Calculated properties

excess hydrogen atom in a-Ta<sub>36</sub>Si<sub>14</sub>N<sub>50</sub>, in one cell, at the most stable site, with nearby atoms Ta 1.83, Ta 1.90, N 2.24 Å away, without zero-point energy | RPBE on rescaled r²SCAN geometries (remark: not checked against measurements; a learned potential made the glass) | ΔE<sub>sol</sub> per atom from H<sub>2</sub>(g) at the lowest-energy site: -0.28 eV
excess oxygen atom in a-TiN, average over simulation cells, zero-point energy not included | PBEsol on rescaled r²SCAN geometries (remark: not checked against measurements; a most stable site has a host atom moved to another place, and a lower one may have been missed; a learned potential made the glass) | solution energy E<sub>sol</sub> at the lowest-energy site (per atom, referenced to triplet O<sub>2</sub> gas): -4.69 eV